First-principles data

Li₃US₄ (P2/c) / r2SCAN shifted to the HSE06 gap / calculated optical absorption onset relative to Eg 0.39 eV / direct absorption onset at α = 10 μm⁻¹ 3.12 eV / direct absorption coefficient at 589 nm 0.00 per μm / maximum theoretical PV efficiency for a 0.5-micrometer-thick absorber (direct absorption only) 8.6 %
FrRb(O₂)₂ (C2/m) / r2SCAN shifted to the HSE06 gap / calculated optical absorption onset relative to Eg 0.29 eV / direct absorption onset at α = 10 μm⁻¹ 2.49 eV / direct absorption coefficient at 589 nm 0.00 per μm / maximum theoretical PV efficiency for a 0.5-micrometer-thick absorber (direct absorption only) 10.9 %
NbS2I2 (C2/m) / r2SCAN+rVV10 shifted to the HSE06 gap / calculated optical absorption onset relative to Eg 0.42 eV / direct absorption onset at α = 10 μm⁻¹ 3.20 eV / direct absorption coefficient at 589 nm 0.00 per μm / maximum theoretical PV efficiency for a 0.5-micrometer-thick absorber (direct absorption only) 10.3 %
UBrCl4 (P-1) / r2SCAN+rVV10 shifted to the HSE06 gap / calculated optical absorption onset relative to Eg 0.52 eV / direct absorption onset at α = 10 μm⁻¹ 3.57 eV / direct absorption coefficient at 589 nm 0.00 per μm / maximum theoretical PV efficiency for a 0.5-micrometer-thick absorber (direct absorption only) 3.3 %
Li₃V₂O₄F₂ (P2₁/m) / r2SCAN+U shifted to the HSE06 gap / calculated optical absorption onset relative to Eg 0.00 eV / direct absorption onset at α = 10 μm⁻¹ 2.11 eV / maximum theoretical PV efficiency for a 0.5-micrometer-thick absorber (direct absorption only) 26.5 %
RhPSe (Pbca) / r2SCAN shifted to the HSE06 gap / calculated optical absorption onset relative to Eg 0.39 eV / direct absorption onset at α = 10 μm⁻¹ 2.05 eV / direct absorption coefficient at 589 nm 14 per μm / maximum theoretical PV efficiency for a 0.5-micrometer-thick absorber (direct absorption only) 19.2 %
Sr₃AsP (P2₁/c) / r2SCAN+rVV10 shifted to the HSE06 gap / calculated optical absorption onset relative to Eg 0.32 eV / direct absorption onset at α = 10 μm⁻¹ 2.18 eV / direct absorption coefficient at 589 nm 7.3 per μm / maximum theoretical PV efficiency for a 0.5-micrometer-thick absorber (direct absorption only) 26.3 %
LiBi₃S₅ (C2/m) / r2SCAN shifted to the HSE06 gap with spin–orbit coupling / calculated optical absorption onset relative to Eg 0.04 eV / direct absorption onset at α = 10 μm⁻¹ 1.83 eV / direct absorption coefficient at 589 nm 27 per μm / maximum theoretical PV efficiency for a 0.5-micrometer-thick absorber (direct absorption only) 30.6 %
CmBr₄ (P-1) / r2SCAN+rVV10 shifted to the HSE06 gap / calculated optical absorption onset relative to Eg 0.02 eV / direct absorption onset at α = 10 μm⁻¹ 3.27 eV / direct absorption coefficient at 589 nm 0.00 per μm / maximum theoretical PV efficiency for a 0.5-micrometer-thick absorber (direct absorption only) 2.9 %
MgCo₄O₈ (C2/m) / r2SCAN+U shifted to the HSE06 gap / calculated optical absorption onset relative to Eg 0.15 eV / direct absorption onset at α = 10 μm⁻¹ 2.82 eV / direct absorption coefficient at 589 nm 0.00 per μm / maximum theoretical PV efficiency for a 0.5-micrometer-thick absorber (direct absorption only) 10.0 %
Ni2MnSbO6 (P1) / r2SCAN+U shifted to the HSE06 gap / calculated optical absorption onset relative to Eg 0.11 eV / direct absorption onset at α = 10 μm⁻¹ 3.18 eV / direct absorption coefficient at 589 nm 0.00 per μm / maximum theoretical PV efficiency for a 0.5-micrometer-thick absorber (direct absorption only) 10.5 %
Li₂Sc₂USe₆ (C2/m) / r2SCAN shifted to the HSE06 gap / calculated optical absorption onset relative to Eg 0.31 eV / direct absorption onset at α = 10 μm⁻¹ 3.38 eV / direct absorption coefficient at 589 nm 0.00 per μm / maximum theoretical PV efficiency for a 0.5-micrometer-thick absorber (direct absorption only) 13.6 %
ZnCrO₃ (C2/c) / r2SCAN+U shifted to the HSE06 gap / calculated optical absorption onset relative to Eg 0.08 eV / direct absorption onset at α = 10 μm⁻¹ 2.07 eV / direct absorption coefficient at 589 nm 18 per μm / maximum theoretical PV efficiency for a 0.5-micrometer-thick absorber (direct absorption only) 24.8 %
NpTaO4 (P2/c) / r2SCAN shifted to the HSE06 gap / calculated optical absorption onset relative to Eg 0.09 eV / direct absorption onset at α = 10 μm⁻¹ 2.32 eV / direct absorption coefficient at 589 nm 0.00 per μm / maximum theoretical PV efficiency for a 0.5-micrometer-thick absorber (direct absorption only) 16.7 %
Na₂HfSnS₄ (P2/m) / r2SCAN shifted to the HSE06 gap / calculated optical absorption onset relative to Eg 1.32 eV / direct absorption onset at α = 10 μm⁻¹ 2.23 eV / direct absorption coefficient at 589 nm 3.3 per μm / maximum theoretical PV efficiency for a 0.5-micrometer-thick absorber (direct absorption only) 5.2 %
Ag₂PbHgBr₆ (R3) / r2SCAN+rVV10 shifted to the HSE06 gap / calculated optical absorption onset relative to Eg 0.32 eV / direct absorption onset at α = 10 μm⁻¹ 2.75 eV / direct absorption coefficient at 589 nm 0.00 per μm / maximum theoretical PV efficiency for a 0.5-micrometer-thick absorber (direct absorption only) 7.8 %
SrCa₂Sb₂ (P-3m1) / r2SCAN+rVV10 shifted to the HSE06 gap / calculated optical absorption onset relative to Eg 0.70 eV / direct absorption onset at α = 10 μm⁻¹ 2.51 eV / direct absorption coefficient at 589 nm 0.00 per μm / maximum theoretical PV efficiency for a 0.5-micrometer-thick absorber (direct absorption only) 9.2 %
KCuPuSe₃ (Cmcm) / r2SCAN+rVV10 shifted to the HSE06 gap / calculated optical absorption onset relative to Eg 0.30 eV / direct absorption onset at α = 10 μm⁻¹ 1.42 eV / direct absorption coefficient at 589 nm 34 per μm / maximum theoretical PV efficiency for a 0.5-micrometer-thick absorber (direct absorption only) 23.0 %
MgRuTeO₆ (P4₂nm) / r2SCAN shifted to the HSE06 gap / calculated optical absorption onset relative to Eg 0.10 eV / direct absorption onset at α = 10 μm⁻¹ 3.24 eV / direct absorption coefficient at 589 nm 0.00 per μm / maximum theoretical PV efficiency for a 0.5-micrometer-thick absorber (direct absorption only) 11.3 %
Cs2ZrI5Br (I4mm) / r2SCAN+rVV10 shifted to the HSE06 gap / calculated optical absorption onset relative to Eg 0.13 eV / direct absorption onset at α = 10 μm⁻¹ 3.01 eV / direct absorption coefficient at 589 nm 0.00 per μm / maximum theoretical PV efficiency for a 0.5-micrometer-thick absorber (direct absorption only) 8.4 %
SrCa3V4O12 (Pm) / r2SCAN+U shifted to the HSE06 gap / calculated optical absorption onset relative to Eg 0.23 eV / direct absorption onset at α = 10 μm⁻¹ 2.60 eV / direct absorption coefficient at 589 nm 6.7 per μm / maximum theoretical PV efficiency for a 0.5-micrometer-thick absorber (direct absorption only) 21.6 %
BaCa₄Co₂N₄ (P4/ncc) / r2SCAN shifted to the HSE06 gap / calculated optical absorption onset relative to Eg 0.03 eV / direct absorption onset at α = 10 μm⁻¹ 2.36 eV / direct absorption coefficient at 589 nm 7.8 per μm / maximum theoretical PV efficiency for a 0.5-micrometer-thick absorber (direct absorption only) 27.1 %
NaGeS₂ (P2/m) / r2SCAN shifted to the HSE06 gap / calculated optical absorption onset relative to Eg 0.34 eV / direct absorption onset at α = 10 μm⁻¹ 4.03 eV / direct absorption coefficient at 589 nm 0.31 per μm / maximum theoretical PV efficiency for a 0.5-micrometer-thick absorber (direct absorption only) 14.8 %
MgMoF6 (P-31c) / r2SCAN+U shifted to the HSE06 gap / calculated optical absorption onset relative to Eg 2.92 eV / direct absorption onset at α = 10 μm⁻¹ 5.40 eV / direct absorption coefficient at 589 nm 0.00 per μm / maximum theoretical PV efficiency for a 0.5-micrometer-thick absorber (direct absorption only) 0.3 %
Sr₂P₃ (P2₁/c) / r2SCAN+rVV10 shifted to the HSE06 gap / calculated optical absorption onset relative to Eg 0.13 eV / direct absorption onset at α = 10 μm⁻¹ 2.06 eV / direct absorption coefficient at 589 nm 11 per μm / maximum theoretical PV efficiency for a 0.5-micrometer-thick absorber (direct absorption only) 24.6 %
KCuCoBr₅ (C2/c) / r2SCAN+U+rVV10 shifted to the HSE06 gap / calculated optical absorption onset relative to Eg 0.01 eV / direct absorption onset at α = 10 μm⁻¹ 1.96 eV / direct absorption coefficient at 589 nm 14 per μm / maximum theoretical PV efficiency for a 0.5-micrometer-thick absorber (direct absorption only) 23.9 %
C12H13N3O3 (P-1) / r2SCAN+rVV10 shifted to the HSE06 gap / calculated optical absorption onset relative to Eg 0.05 eV / direct absorption onset at α = 10 μm⁻¹ 2.36 eV / direct absorption coefficient at 589 nm 0.00 per μm / maximum theoretical PV efficiency for a 0.5-micrometer-thick absorber (direct absorption only) 11.6 %
TlBiSnS3 (P21/m) / r2SCAN+rVV10 shifted to the HSE06 gap / calculated optical absorption onset relative to Eg 0.34 eV / direct absorption onset at α = 10 μm⁻¹ 1.99 eV / direct absorption coefficient at 589 nm 16 per μm / maximum theoretical PV efficiency for a 0.5-micrometer-thick absorber (direct absorption only) 24.2 %
Ca5Bi3H (P63/mcm) / r2SCAN+rVV10 shifted to the HSE06 gap / calculated optical absorption onset relative to Eg 0.88 eV / direct absorption onset at α = 10 μm⁻¹ 1.82 eV / direct absorption coefficient at 589 nm 14 per μm / maximum theoretical PV efficiency for a 0.5-micrometer-thick absorber (direct absorption only) 2.9 %
TaHTe2 (R3m) / r2SCAN+rVV10 shifted to the HSE06 gap / calculated optical absorption onset relative to Eg 0.48 eV / direct absorption onset at α = 10 μm⁻¹ 2.48 eV / direct absorption coefficient at 589 nm 0.00 per μm / maximum theoretical PV efficiency for a 0.5-micrometer-thick absorber (direct absorption only) 12.0 %
Sr₄N₂AtBr (R-3m) / r2SCAN shifted to the HSE06 gap with spin–orbit coupling / calculated optical absorption onset relative to Eg 0.52 eV / direct absorption onset at α = 10 μm⁻¹ 3.40 eV / direct absorption coefficient at 589 nm 0.00 per μm / maximum theoretical PV efficiency for a 0.5-micrometer-thick absorber (direct absorption only) 9.7 %
C14H14B2CuN2O8S4 (P-1) / r2SCAN+rVV10 shifted to the HSE06 gap / calculated optical absorption onset relative to Eg 0.96 eV / direct absorption onset at α = 10 μm⁻¹ 3.44 eV / direct absorption coefficient at 589 nm 0.00 per μm / maximum theoretical PV efficiency for a 0.5-micrometer-thick absorber (direct absorption only) 6.5 %